compound  symmetry  theory  calculated electronic band gap [eV]
Ba4Mg3Zn2  C2/m, monoclinic  r²SCAN  0.00
Ta3NiB7  Cmcm, orthorhombic  r²SCAN  0.00
Tl2ScSbTe4  P2/m, monoclinic  HSE06  0.43
KTaWO6  Ima2, orthorhombic  HSE06  4.76
AgCuSn2Te4  Fmm2  r2SCAN+rVV10  0.00
CoBr2·4H2O  P21/c, monoclinic  HSE06  4.63
La4C5  Pbam, orthorhombic  HSE06  0.00
Ca4Nb2O9  P21/c, monoclinic  HSE06  4.95
MnHf5N6  C2/m, monoclinic  HSE06  0.00
Ba2LaRuO6  R-3, rhombohedral  GW (G₀W₀@r2SCAN)  2.16
K3Rh2Cl9  P63/mmc  HSE06  2.94
BaFe4InO7  P21, monoclinic  HSE06  1.56